monoclinic La2AlLuO6 (Pm, #6), +1.6% biaxial (001) strain at constant perpendicular cell length / DFT-PBE / avg. in-plane stress (+ = tension) 3.897 GPa
CsSnI2Br (P4/mmm), +2.4% biaxial strain in the (001) plane, other dimensions held / revPBE / avg. in-plane stress (+ = tension) 0.810 GPa
tetragonal potassium disilicate (I4_1/a, #88), +1% equibiaxial strain in (110) / DFT-PBEsol / avg. in-plane stress (+ = tension) 0.716 GPa
rocksalt sodium fluoride (Fm-3m, #225), +2% biaxial (001) strain at constant perpendicular cell length / DFT (r2SCAN) / avg. in-plane stress (+ = tension) 2.389 GPa